monoclinic LaC2IO6 (space group C2/c) by r²SCAN+rVV10 -> hole self-trapping energy 0.421 eV, depth of the self-trapped hole's level 1.09 eV
trigonal Li3LaP2 (space group P-3m1) by DFT-r2SCAN (remark: no self-trapped carrier was found) -> hole self-trapping energy 0.00 eV
orthorhombic Zr3WN6 (space group Cmc2_1) by DFT-r2SCAN (remark: no self-trapped carrier was found) -> hole self-trapping energy 0.00 eV
orthorhombic PaSbO5 (space group Cmce) by DFT-r2SCAN -> hole self-trapping energy 0.79 eV, depth of the self-trapped hole's level 1.90 eV